1. ordered MoS₀.₅Se₁.₅ (P-3m1, trigonal), ordered P-3m1 structure with 20% unlike-atom pairs: r2SCAN+D3(BJ)-ATM formation energy per atom -0.8 eV per atom
2. fluorite-type NiSi₂, +1% isotropic strain within the (001) plane: PET-MAD-S 1.6 (machine-learned potential) ΔE vs. the undeformed cell 2.097 meV per atom, average in-plane normal stress (+ tensile, − compressive) 2.601 GPa
3. Pb2ZrHfO6 (P4/mmm), on the lattice of Pb2ZrTiO6: DFT-PBE directionally averaged hole effective mass (harmonic mean) 0.452 m₀
4. Eu₂PtNi₆P₄ (Pmn2₁, orthorhombic): PBE+U volume per atom 15 Å3/atom
5. Mn₃FeCo₁₂ (P4/mmm, tetragonal): DFT (LDA) volume per atom 10 Å3/atom
6. Ca₂TaSnO₆ (P4/mmm, tetragonal): DFT-PBE calculated density 5.746 g/cm3, ⟨d_NN⟩ 2.180 angstrom, a 4.089 angstrom, unit-cell edge length c 8.225 angstrom, average distance from the Ca site to its 12 nearest neighbors 2.899 angstrom
7. Mg₂CdCaSe₄ (Cm, monoclinic), +3% isotropic strain within the (001) plane: GLLB-SC calculated band gap 3.4 eV
8. Zn₃SeTe₂ (I-4m2, tetragonal): DFT (LDA) stiffness matrix element C13 49.36 GPa, stiffness matrix element C33 76.54 GPa, stiffness matrix element C44 31.59 GPa, polycrystalline Poisson's ratio ν (Hill average) 0.325, longitudinal sound velocity v_l (polycrystalline) 4.006 km/s, polycrystalline shear wave velocity 2.041 km/s
9. Li₂TaSbO₆ (R3, rhombohedral): DFT (LDA) a 5.083 angstrom, unit-cell edge length c 13.61 angstrom, calculated density 6.747 g/cm3, ⟨d_NN⟩ 1.949 angstrom, minimum first-shell distance around Sb 1.956 angstrom, distance from Sb to its farthest first-shell neighbor 1.999 angstrom
10. L10 FePd (P4/mmm): EAM (force field) bulk modulus K 175 GPa
11. Mg₆AgSb (Amm2, orthorhombic): PET-OMat-S (machine-learned potential) lowest optical phonon frequency at Γ (imaginary shown as negative) 40.48 cm^-1
12. fcc In: WC density of states within about 0.2 eV of the Fermi energy 0.483 states/eV per atom, mean carrier speed at the Fermi energy 13.61 10⁵ m/s, stiffness matrix element C11 40.28 GPa, stiffness matrix element C12 43.42 GPa
13. PtNi₃ (P2/m, monoclinic): DFT (LDA) (remark: doubtful: it includes the strain energy of another functional's geometry) formation energy per atom 0.1 eV per atom
14. RhAgCd₄ (I4/mmm, tetragonal): DFT-PBE (remark: without LO-TO splitting) highest phonon wavenumber at q = 0 (without LO–TO splitting) 193 cm^-1
15. Sr₄ZrO₆ (R-3c, rhombohedral): DFT-PBEsol calculated density 5.263 g/cm3, ⟨d_NN⟩ 2.266 angstrom, a 9.872 angstrom, unit-cell edge length c 12.06 angstrom, average distance from the Sr site to its first coordination shell 2.649 angstrom
16. Li₂Ag₄ZnPb (R-3m, rhombohedral), -3.6% isotropic strain within the (0001) plane: DFT-PBE a 4.458 angstrom, unit-cell edge length c 24.32 angstrom, calculated density 8.544 g/cm3, ⟨d_NN⟩ 2.707 angstrom, minimum first-shell distance around Zn 2.655 angstrom, distance from Zn to its farthest first-shell neighbor 2.716 angstrom